Task: estimate the r²SCAN+U result for Sr₃NiFe₂O₉ (P3̄m1).
Answer: states at the Fermi level 0.22 per eV per atom

Task: estimate the DFT (r2SCAN) result for HfZn (Pm-3m).
Answer: states at the Fermi level 0.23 per eV per atom

Task: estimate the DFT (r2SCAN) result for Sc₄Pd₂AuZn (R3̄m).
Answer: plasma frequency 4.92 eV, rms Fermi velocity 5.18 ×10⁵ m/s, resistivity times mean free path 11.1 ×10⁻¹⁶ Ω m², lowest plasma frequency 4.55 eV, highest plasma frequency 5.09 eV and resistivity times mean free path along best axis 10.4 ×10⁻¹⁶ Ω m²

Q: What does DFT (r2SCAN) give for La2NiCu (Amm2)?
A: The reflectance (450 nm) is 53 %, the reflectance (550 nm) is 55 %, the reflectance (633 nm) is 59 % and the reflectance (650 nm) is 59 %.

Task: estimate the r²SCAN shifted to the HSE06 gap result for Ba₃Lu₂UO₉ (P3̄m1).
Answer: refractive index at long wavelengths 1.99, electronic permittivity 3.96, refractive index at 589 nm 2.03, birefringence at long wavelengths 0.009, birefringence at 589 nm 0.011 and Abbe number 34

Q: What does DFT (r2SCAN) give for NdTeF (P4/nmm)?
A: The distance to the next valence band is 0.00 eV.

Task: estimate the r²SCAN+U result for Sr₃Mn₂ScO₉ (P3̄m1).
Answer: mean Bader basin volume (Sr) 15.5 Å³, mean Bader basin volume (Mn) 6.5 Å³, mean Bader basin volume (Sc) 7.8 Å³ and mean Bader basin volume (O) 12.2 Å³

Q: What does DFT (r2SCAN) give for Mg₂Au₉ (C2/m)?
A: The colour CIELAB (L*) is 88, the colour CIELAB (a*) is 0.00, the colour CIELAB (b*) is 22 and the colour CIELAB (C*) is 22.

Q: What does DFT (r2SCAN) give for KPbVO₅ (C2/c)?
A: The electrons per atom (filled shells, V 3d) is 2.9, the band centre from the valence band top (filled shells, V 3d) is -2.74 eV, the electrons per atom (filled shells, O 2p) is 4.9 and the band centre from the valence band top (filled shells, O 2p) is -1.65 eV.

Task: estimate the DFT (r2SCAN) result for Sr3ScSn6 (R-3c).
Answer: volume 30.2 Å³/atom

Task: estimate the DFT (r2SCAN) result for Gd₂RuPt (P4/mmm).
Answer: width of hyperbolic range 0.00 eV and mean interband ε2 from 800 to 2500 nm 44

Q: What does DFT (r2SCAN) give for La₂PdAu₃ (Pmm2)?
A: The reflectance (450 nm) is 44 %, the reflectance (550 nm) is 36 %, the reflectance (633 nm) is 48 % and the reflectance (650 nm) is 52 %.